Within r²SCAN-D4//ωB97X-D3(BJ), the gas-phase oxidative addition Ir(acac)(CO)2 + HBr → IrH(acac)Br(CO)2 (acac: acetylacetonate) (remark: the same calculation in ωB97M-V missed its lab check on activation energies) is found to have a ΔH‡ (298 K, singlet path, vs. separated reactants) of 26.4 kJ mol⁻¹. a single Cr atom adsorbed on clean NiAl(110) was studied in r²SCAN+rVV10 (remark: this method missed its lab check on metal adatoms), where its atomic adsorption energy with respect to the isolated atom (negative means binding) equals -2.580 eV. Within HSE06+D3(BJ)//r²SCAN+rVV10, an isolated Ti atom adsorbed on 1L-MoS2 at +1.5% biaxial strain (remark: the same calculation in r2SCAN+rVV10 missed its lab check on metal adatoms; the adatom is metastable, as it's lower once it enters or rearranges the surface; functionals disagree on its spin) is found to have an atomic adsorption energy with respect to the isolated atom (negative means binding) of -2.583 eV. Within HSE06 on r²SCAN geometries, an In atom (bonded to 5 O; 3.29 Å from the defect) at interstitial H (charge -1; as a hydroxyl; nearest metals In at 2.6 Å, In at 2.6 Å, In at 2.7 Å, Zn at 2.9 Å and In at 2.9 Å) in non-crystalline In-Zn oxide of metal composition In:Zn = 5:1 (remark: such values missed their lab check, which had only other elements; a learned potential made the glass; it may ionize in a larger cell; metals trap two of the electrons, and in HSE06 such forms are almost never as stable as charge +1; includes a lasting rearrangement of the glass) is found to have a ¹¹⁵In quadrupolar coupling constant C_Q of -188 MHz. An O atom (bonded to 3 Ga; 2.52 Å from the defect) at an O vacancy holding one H (charge -1; as H on metal; the missing O was bonded to 3 Ga; nearest metals Ga at 1.9 Å, Ga at 2.0 Å, Ga at 2.5 Å, Ga at 2.9 Å and Zn at 3.0 Å) in non-crystalline Ga-Zn oxide of metal composition Ga:Zn = 5:1 was studied in LAK on r²SCAN geometries (remark: such values missed their lab check; a learned potential made the glass; metals trap two of the electrons; includes a lasting rearrangement of the glass), where its ¹⁷O C_Q equals 5.34 MHz. The sulfur–iron complex (SO–FeGa) in β-gallia (charge 0, spin 5/2, on the O site with 3 Ga at a mean 1.91 Å and the Ga site with 6 O at a mean 2.00 Å, about C1 symmetry, nucleus: Fe with 5 O at 1.94 to 2.15 Å and 1 S at 2.31 Å, part of the defect and with the most spin) was studied in DD-PBE0 on HSE06 geometries (remark: transition-metal guests' couplings missed their lab check; the orbital term is left out, and may be large), where its isotropic ⁵⁷Fe hyperfine coupling constant A_iso equals -20.4 MHz and its iron-57 axial hyperfine constant (A∥ − A_iso)/2 equals -0.38 MHz. Within RPBE//r²SCAN+rVV10, the reaction H* + H* → H2(g) (recombinative desorption) at two bonded surface atoms (C-H and C-H) on C(110):H diamond (1.07 nm² cell) (remark: not checked against measurements) is found to have a ΔE_rxn (separated products) of 3.02 eV, a surface reaction energy excluding product desorption of 3.04 eV and a desorption energy E_des (gaseous product) of -0.02 eV. Within transition-state theory on PBEsol with r²SCAN+rVV10's prefactor, an isolated Sn adatom at the A step of stepped Ir(111) (square microfacet) (remark: the same calculation in r2SCAN+rVV10 missed its lab check on barriers; only a scale, as the barrier is under 3 kT) is found to have a hopping rate per path for step descent at 250 °C of 7.7e+10 s⁻¹ and a hopping rate per path for step descent at 400 °C of 1.5e+11 s⁻¹.